Calculated properties

* Al(N(CH3)2)2* + ZrBr4* → Al(N(CH3)2)2Br* + ZrBr3* at the Al-terminated D0_23-type ZrAl3(110) surface: optB88-vdW//rev-vdW-DF2 (remark: this method puts whole depositions too far uphill) energy of reaction with all species adsorbed separately 0.27 eV
* o-hafnium dioxide (Pca21), Al_Hf-Sc_Hf pair, charge -1, spin 1/2, about C1 symmetry, nucleus: Al with 6 O at 1.91 to 2.03 Å, part of the defect, 1.91 Å from the atom with the most spin: PBEsol on HSE06 geometries (remark: this charge is never the stable one; the electron may be partly the host's own; the isotropic part lacks core polarization) ²⁷Al isotropic hyperfine coupling constant -25.3 MHz, axial part b of the aluminum-27 hyperfine interaction (A∥ = A_iso + 2b) 0.86 MHz
* cobalt metal (P63/mmc), under (11-22)[11-2-3] shear, all other stress components relaxed: DFT-PBEsol (remark: this method missed its lab check; the functionals may not fail in the same way) theoretical shear strength at the first true-stress peak 11.4 GPa, ratio of ideal shear strength to shear modulus 0.081
* clean GaN(11-20), reaction AsH3(g) → AsH2* + H* (dissociative adsorption; AsH2 goes to the Ga atom and H to the N atom) at two bonded surface atoms (bare Ga and bare N), 1.14 nm² cell: r2SCAN+rVV10 zero-point correction to the barrier height measured from the adsorbed reactants -0.12 eV, ZPE contribution to the barrier height measured from the separated reactants -0.05 eV, ΔZPE_ads (pre-reaction state) 0.07 eV, zero-point correction to the overall reaction energy from separated reactants to product 0.13 eV
* O vacancy close to the Ge(001)/Al2O3 interface, Al2O3/Ge(001) interface 1 (upper Ge face), 0.4 Å into the a-Al2O3, site coordinated by 1 Al and 2 Ge: HISS (remark: one site in one model; a metastable level in HSE06; includes a wider rearrangement of the stack; the carrier is trapped on other atoms nearby; its rebonding leaves an atom further out short of a bond; the same calculation in HSE06 missed its lab check) ε(-1/-2) − E_VBM, Ge 0.79 eV
* Rh(EtCp)(chd) adsorbed on Rh(111) precovered with 1.3 (EtCp) per nm², 1.57 nm² cell, chd: 1,3-cyclohexadiene: rev-vdW-DF2 (remark: this method missed its lab check on clean surfaces) adsorption energy ΔE_ads (exothermic negative) -1.18 eV, adsorption energy difference from the bare surface (positive if weaker) 0.32 eV
* titanium carbosilicide (P63/mmc), hafnium diffusion via vacancies, replacing silicon, with a silicon-site vacancy as its partner: RPBE on r2SCAN geometries (remark: not checked against measurements; activation energies built on it missed their lab check) migration barrier within the (001) plane 1.00 eV, peak energy of the highest impurity–vacancy exchange step, measured from the most strongly bound impurity–vacancy pair 1.00 eV
* β-Si3N4(0001) with 6.0 F and 6.0 NH per nm², surface F atom (bonded to Si, and to Al of the adsorbate; level with the adsorbate-free surface's top heavy atom) beside intact adsorbed AlEt3, coverage 0.67 per nm²: r2SCAN ΔSCF on r2SCAN+rVV10 geometries (remark: its lab check passed, but had no case like this; at best metastable, as a reacted form is lower) EB(F 1s) (adsorbate-free surface E_vac = 0, calibrated to one experimental line) 692.53 eV